We ran PBEsol on rhombohedral NiCO₃ (space group R-3c) (+1% [1-100] uniaxial strain) (remark: not the ground state; doubtful) and found that its electron effective mass is 2.50 m₀.

We ran MACE-MPA-0 (machine-learned potential) on cubic La₃Cu₃Bi₄ (space group I-43d) and found that its average volume per atom is 25.9 Å^3/atom.

We ran HSE06+D3 on triclinic C₁₈H₄I₄N₄S₄ (space group P-1) (2 GPa) (remark: doubtful) and found that its electron effective mass is 1.23 m₀.

We ran HSE06 on rhombohedral ordered Sn₀.₅Ge₀.₅Sc₂Te₄ (space group R3m) (remark: doubtful) and found that its electron effective mass is 0.76 m₀.

We ran PBEsol on tetragonal ordered GaAs₀.₇₅Sb₀.₂₅ (space group P-4m2) and found that its heat of formation is -0.24 eV atom⁻¹.

When SnGe8C (space group R3m) is calculated with MACE-MPA-0 (machine-learned potential), the G_VRH is 28.32 GPa, the Young's modulus E in the Hill approximation is 73.76 GPa, the elastic stiffness constant C11 is 103.1 GPa, the elastic stiffness constant C12 is 42.37 GPa, the elastic stiffness constant C13 is 38.42 GPa and the elastic stiffness constant C33 is 114.4 GPa.

When orthorhombic UPt (space group Cmcm) (under biaxial strain of +3.6% in the (001) plane, other dimensions fixed) is calculated with LDA, the near-Fermi-level density of states (DOS, window half-width ≈ 0.2 eV) is 2.524 states/eV per atom, the avg. Fermi velocity v_F is 1.223 10⁵ m/s and the spin polarisation in the vicinity of the Fermi level is 36.19 %.

When trigonal ordered NbS₀.₅Se₀.₅Te (space group P3m1) is calculated with rev-vdW-DF2, the near-Fermi-level density of states (DOS, window half-width ≈ 0.2 eV) is 0.932 states/eV per atom, the elastic stiffness constant C11 is 125.5 GPa, the elastic stiffness constant C12 is 35.34 GPa, the elastic stiffness constant C13 is 18.00 GPa, the elastic stiffness constant C33 is 45.89 GPa and the elastic stiffness constant C44 is -8.11 GPa.

When tetragonal CaHfPb₂O₆ (space group P4mm) is calculated with SevenNet-l3i5 (machine-learned potential) (remark: without LO-TO splitting), the top zone-centre optical mode is 698 cm-1.

When triclinic PdO₂F₂ (space group P-1) ((100) biaxial strain, ε = +1.6%) is calculated with r²SCAN, the calculated E_g is 1.12 eV.

When tetragonal Pu₂Au₂In (space group P4/mbm) is calculated with PET-OMat-S (machine-learned potential) (remark: not the ground state), the heat of formation is -0.50 eV atom⁻¹.

When gamma′-Ni₃Al (space group Pm-3m) (-1.6% [111] uniaxial strain) is calculated with vdW-DF2, the magnetic moment per atom is 0.17 μB per atom. Experimentally, unstrained Ni3Al (L12, Pm-3m) has a saturation moment per atom of 0.0575 μB.

When tetragonal Mn₂CuAl₂Ga (space group I4/mmm) is calculated with PET-OMat-S (machine-learned potential), the elastic stiffness constant C44 is 84.84 GPa, the isotropic Poisson ratio (VRH) is 0.288, the polycrystalline P-wave velocity is 5.936 km/s, the polycrystalline shear wave velocity is 3.239 km/s and the Debye temperature derived from elastic moduli is 453.7 K.

We ran PBEsol on hexagonal ZrAgSn (space group P-62m) (remark: without LO-TO splitting) and found that its top zone-centre optical mode is 181 cm-1.

When orthorhombic ordered PbGe₀.₇₅Sn₀.₂₅ (space group Cmm2) ((100) biaxial strain, ε = +2%) is calculated with r²SCAN, the average volume per atom is 34.0 Å^3/atom.

When monoclinic ordered SnHgSe₀.₅Te₁.₅ (space group C2/m) is calculated with PET-MAD-S 1.6 (machine-learned potential), the heat of formation is -0.21 eV atom⁻¹.

We ran PBEsol on orthorhombic BaNb₆O₁₆ (space group Amm2) (remark: without LO-TO splitting) and found that its top zone-centre optical mode is 851 cm-1.

We ran r2SCAN+D3(BJ) on Bi4SSeTe4 (space group Cm) and found that its calculated E_g (direct) is 0.947 eV.

When tetragonal Ag₂CuGeSe₄ (space group I-4) (lattice fixed to that of Ag₂CuSnSe₄) is calculated with r²SCAN, the average nearest-neighbor distance ⟨d_NN⟩ is 2.491 angstrom and the average of the 4 shortest interatomic distances from the Ge site is 2.427 angstrom.

When trigonal CrPtGa (space group P3m1) is calculated with r²SCAN, the near-Fermi-level density of states (DOS, window half-width ≈ 0.2 eV) is 0.367 states/eV per atom, the spin polarisation in the vicinity of the Fermi level is 40.35 % and the largest single-site spin moment (m_max) is 3.659 Bohr magnetons.

When orthorhombic MnPdPtNi (space group Pmmm) (lattice fixed to that of MnCoPtNi) is calculated with PBEsol, the largest single-site spin moment (m_max) is 3.195 Bohr magnetons.

We ran HSE06+D3(BJ) on Ag2As2SeS (space group Pc) and found that its calculated E_g is 0.00 eV.

We ran r²SCAN on monoclinic Al₂Ti₂O₇ (space group C2/c) (3 GPa) and found that its average volume per atom is 11.5 Å^3/atom.

We ran PET-OMat-S (machine-learned potential) on tetragonal ordered PbTe₀.₅S₀.₅ (space group P4/mmm) and found that its lowest ω_opt(Γ) (< 0 if imaginary) is -83.46 cm-1.